We ran r2SCAN+rVV10 on orthorhombic C₁₂H₁₄Cl₂N₂ (Pnnm) and found that its number of 2p electrons per carbon atom in filled states is 2.8, its centroid of the occupied C 2p PDOS (E_VBM = 0) is -5.19 eV, its number of 1s electrons per hydrogen atom in filled states is 0.7, its centroid of the occupied H 1s PDOS (E_VBM = 0) is -5.67 eV, its number of 2p electrons per nitrogen atom in filled states is 2.7 and its centroid of the occupied N 2p PDOS (E_VBM = 0) is -6.13 eV. When tetragonal Ag₄ZnIn (P4/mmm) is calculated with r²SCAN, the plasma energy is 8.39 eV, the √⟨v_F²⟩ is 13.8 ×10⁵ m/s, the ρ_0λ product is 9.89 ×10⁻¹⁶ Ω m², the smallest principal plasma frequency is 8.07 eV, the max. plasma freq. is 8.54 eV and the product of resistivity and electron mean free path along the most favourable axis is 9.39 ×10⁻¹⁶ Ω m².